Simulation summary

cubic AlZr3 [Pm-3m], Zr lattice sites left vacant at random, 8% of Zr sites, equivalent to 5.8 per 100 total lattice sites
functional: PBEsol
mass per unit volume: 5.90 g/cm³
volume change relative to the perfect crystal with the same number of lattice sites (uncertainty at least 0.5 percentage points): -3.0 %

bare m-HfO2(001) surface, surface O atom (bonded to 2 Hf, and to Al of the adsorbate; 0.1 Å above the adsorbate-free surface's top heavy atom; O-Hf 1.98 to 2.39 Å, O-adsorbate Al 1.79 Å) beside reacted AlEt3 (split into C4H10Al (on Hf and O) and C2H5 (on Hf)), surface concentration Γ = 0.95 nm⁻²
functional: r2SCAN ΔSCF on r2SCAN+rVV10 geometries
remark: its lab check passed, but had no case like this; the surface is metastable, as it has a lower form; other products may be lower
binding energy Eb of the oxygen 1s level with respect to the vacuum level of the surface without adsorbates (calibrated to one measured line): 535.57 eV
O 1s chemical shift referenced to the substrate's own O 1s line: -0.48 eV
O 1s XPS shift due to initial-state effects, measured from the substrate's own peak: -0.76 eV
final-state component of the O 1s CLS (referenced to the substrate line): 0.28 eV

α-quartz SiO2 [P3_221], Hf substitutional on Si adjacent to a Hf substitutional on Si, most stable geometry for each charge state
functional: HSE06
remark: the supercell may bias an open shell's anisotropy; depends on the cell's size; not checked against measurements
variation in defect formation energy with Fermi level at the top of the valence band, charge state +1, isotropic volume change of -1.5%: 60 meV
variation in defect formation energy with Fermi level at the top of the valence band, charge state +1, isotropic volume change of +1.5%: -48 meV
formation energy at -2% (001) biaxial strain relative to the unstrained crystal, charge state +1, Fermi level at the valence band maximum: 167 meV
formation energy at +2% (001) biaxial strain relative to the unstrained crystal, charge state +1, Fermi level at the valence band maximum: -112 meV
ΔE_form (-1% strain, uniaxial stress ∥ [100], q = +1, EF at VBM, most stable orientation): -2 meV
ΔE_form (+1% strain, uniaxial stress ∥ [100], q = +1, EF at VBM, most stable orientation): -47 meV

amorphous InGaZnO4 of low density (5.53 g/cm³), O atom (of those within 4 Å) whose 1s level changes most at an O vacancy (charge +2)
functional: r2SCAN with a full core hole
remark: such values missed their lab check; a learned potential made the glass; some sites include a lasting rearrangement of the glass
per-atom defect-induced shift of the O K-edge onset, averaged over the 3 O sites coordinated by 2 In, 1 Ga and 1 Zn: -0.27 eV
per-atom defect-induced shift of the O K-edge onset, averaged over the 4 O sites coordinated by 1 In, 1 Ga and 1 Zn: -0.19 eV
per-atom defect-induced shift of the O K-edge onset, averaged over the 4 O sites coordinated by 1 In, 1 Ga and 2 Zn: -0.14 eV
O K-edge absorption centroid shift relative to the same atom without the defect, averaged over 33 sites: -0.14 eV
shift in the centre of gravity of the O K-edge absorption with respect to the same atom in the absence of the defect, minimum across 33 sites: -0.66 eV
O K-edge absorption centroid shift relative to the same atom without the defect, maximum over 33 sites: 0.56 eV

oxygen-assisted abstraction HCOOH* + O* → HCOO* + OH* on Mo(110) precovered with 6.2 O per nm², slab area 1.12 × 10⁻¹⁴ cm² per cell
functional: harmonic transition-state theory on optB88-vdW//rev-vdW-DF2
remark: the same calculation in rev-vdW-DF2 missed its lab check on clean surfaces' barriers; the layer rearranges into a higher form than its reference, and a lower one may exist
200 °C forward rate constant per site at unit coverages, log10(k/s⁻¹): 11.4
300 °C forward rate constant per site at unit coverages, log10(k/s⁻¹): 11.6
400 °C forward rate constant per site at unit coverages, log10(k/s⁻¹): 11.8

alpha-Al2O3 [R-3c], Na substitutional on Al, charge +1, spin 3/2, about C3 symmetry, nucleus: O with 3 Al at 1.86 to 1.96 Å and 1 Na at 2.12 Å, with the most spin, mean of 3 alike
functional: PBEsol on HSE06 geometries
remark: the ground state is unsure
¹⁷O isotropic hyperfine coupling constant: -9.08 MHz
¹⁷O anisotropic HFCC A_aniso (A∥ = A_iso + 2A_aniso): -25.4 MHz
¹⁷O NQCC: -6.94 MHz
site spin magnetisation (Voronoi-cell integration): 0.478 electrons

thermal ALD of Ir on Ir(111) using Ir(Me-amd)(CO)2 and O3, doses: 10 Pa for 2 s then 100 Pa for 10 s, with 5 s purges, Me-amd: N,N'-dimethylacetamidinate
functional: a mean-field microkinetic model on r2SCAN+rVV10//rev-vdW-DF2 (worse than guessing on published processes)
remark: this model missed its lab check; the model has no sink for the precursor's carbon, so any that stays limits growth; saturation is unsure, as dense layers rebuild the surface; no growth of Ir, with solid IrO2 favoured; that may be false, as this functional puts deposition too far uphill
net growth per cycle (GPC) of Ir at 200 °C: 0.019 atoms/nm²

H-terminated Si(100)-(2×1) (one H per dimer atom), etch step (*Si)2(*SiH)Si• + F2(g) → (*Si)2(*SiH)SiF + F(g) (the dangling bond taking F from F2), simulation box with 1.18 nm² in-plane area
functional: r2SCAN+rVV10
remark: this method missed its lab check on barriers; no saddle was found; semilocal DFT tends to lower or remove radicals' barriers
barrier height above the first point on the reaction path: 0.00 eV

Rh_6 cluster on the clean α-MoO3(010) surface, lowest-energy geometry found, no chemical reaction with the support
functional: PBEsol
remark: the same calculation in r2SCAN+rVV10 missed its lab check; includes a change of depth between the clusters
dissociation energy into adsorbed 4-atom and 2-atom clusters: 0.42 eV

MgO, Co_{i} migration, path: the lowest for long-range travel, charge +1
functional: PBEsol
remark: not checked against measurements
migration barrier: 0.32 eV

bare (100)-oriented germanium surface with asymmetric dimers in a primitive (2×2) pattern, surface Ge atom (bonded to 3 Ge, and to F of the adsorbate; 0.6 Å below the adsorbate-free surface's top heavy atom) beside reacted SF4 (split into F2S (on Ge) and 2 × F (on Ge)), surface concentration Γ = 0.78 nm⁻²
functional: PBEsol ΔSCF on r2SCAN+rVV10 geometries
remark: its lab check passed, but had no case like this; a 3p hole stands in for the 3d one; other products may be lower
binding energy Eb of the germanium 3d5/2 level with respect to the vacuum level of the surface without adsorbates (calibrated to one measured line): 34.52 eV
Ge 3d5/2 chemical shift referenced to the substrate's own Ge 3d5/2 line: 0.69 eV

reaction Ru(dmpd)2* → Ru(CH3C(CH)CHC(CH2)CH3)(dmpd)* + H* on Ru(0001) precovered with 10.1 H per nm², 1.59 nm² cell, dmpd: 2,4-dimethylpentadienyl
functional: harmonic transition-state theory on rev-vdW-DF2
remark: this method missed its lab check on clean surfaces' barriers; the search may have missed a lower arrangement of the layer; may be too fast, as any rise to the separated fragments isn't counted
base-10 logarithm of the forward reaction rate constant in s⁻¹ at 200 °C: 11.1
base-10 logarithm of the forward reaction rate constant in s⁻¹ at 300 °C: 11.5
base-10 logarithm of the forward reaction rate constant in s⁻¹ at 400 °C: 11.8

BN, B primary knock-on atom (PKA), hexagonal BN structure, bonded to 3 N, 192-atom cell at 0 K, at r2SCAN+rVV10's lattice, kicked about 3° off [0001], 88° from pointing at a bonded neighbour, on a line that passes 0.2 Å from the N atom 3.2 Å ahead
functional: r2SCAN molecular dynamics
max. PKA displacement (E_PKA = 35.7 eV): 2.39 angstrom
max. PKA displacement (E_PKA = 39.1 eV): 2.43 angstrom
max. PKA displacement (E_PKA = 42.8 eV): 2.46 angstrom

amorphous Ga-Zn oxide (Ga:Zn = 5:1), O atom (bonded to 2 Ga and 1 Zn; 2.32 Å from the defect) at an O vacancy with two H 2.7 and 4.2 Å away (charge +2; as one H on metal and a hydroxyl; the missing O was bonded to 3 Ga; the metals nearest to the vacant site are Ga at 2.0 Å, Ga at 2.1 Å, Ga at 2.4 Å, Ga at 2.8 Å and Ga at 3.4 Å)
functional: r²SCAN
remark: such values missed their lab check; a learned potential made the glass
¹⁷O QCC (C_Q): 6.37 MHz
ηQ: 0.37